Pt4GeSi3 (space group Pmc21), neutral Si-on-Ge antisite, 32-atom cell / DFT (PBE) / electronic density of states near the Fermi level (within about 0.4 eV): 0.264 states/eV per atom
theta-TaN (space group #187), Bi-on-Ta substitution, substitution level 1/18 / SCAN / electronic density of states near the Fermi level (within about 0.4 eV): 0.084 states/eV per atom
tetragonal KNi2Se2 (space group #139), neutral vacancy on the Ni sublattice, supercell size: 25 atoms / DFT-LDA (remark: doubtful: the average over energy may be far from the value at the Fermi level itself, and can even change the other way) / electronic density of states near the Fermi level (within about 0.4 eV): 1.062 states/eV per atom
orthorhombic Ag3Cu3Sn2 (space group #25), neutral vacancy on the Sn sublattice (site 1 of 2), biaxial ε_∥ = -0.75%, (100) plane in the ordered lattice's basis, cell size 32 atoms / DFT-LDA / electronic density of states near the Fermi level (within about 0.4 eV): 0.283 states/eV per atom
cubic VRu2Fe (space group #225), Ta-on-vanadium substitution, substitution level 1/8 / DFT (PBEsol) / electronic density of states near the Fermi level (within about 0.4 eV): 0.940 states/eV per atom / net spin magnetic moment per cell: 33.61 Bohr magnetons / largest local spin magnetic moment μ_spin: 2.940 Bohr magnetons
KCd13 (space group Fm-3c), Mg substituting for Cd (12-fold site), 1 in 26 / DFT (PBE) (remark: doubtful: the k-mesh, or the interpolation on it, may be too coarse) / electronic density of states near the Fermi level (within about 0.4 eV): 0.231 states/eV per atom
Heusler LiAg2Sn / DFT (PBEsol) / electronic density of states near the Fermi level (within about 0.4 eV): 0.216 states/eV per atom
SnPbSi4C5Ge (space group Cm) / LAK / electronic density of states near the Fermi level (within about 0.4 eV): 0.033 states/eV per atom
rhombohedral FeCo3S8 (space group #148) / DFT (PBEsol) / electronic density of states near the Fermi level (within about 0.4 eV): 0.524 states/eV per atom / near-E_F spin polarization: 35.53 % / largest local spin magnetic moment μ_spin: 0.662 Bohr magnetons
hexagonal ordered Hf0.5Zr0.5 (space group #187) / DFT (PBE) / electronic density of states near the Fermi level (within about 0.4 eV): 1.009 states/eV per atom
tetragonal KAu4Sn2 (space group #140) / DFT (PBE) / electronic density of states near the Fermi level (within about 0.4 eV): 0.349 states/eV per atom
WC-type NbN, O-on-N substitution, substitution level 1/18 / DFT (PBE) / electronic density of states near the Fermi level (within about 0.4 eV): 0.095 states/eV per atom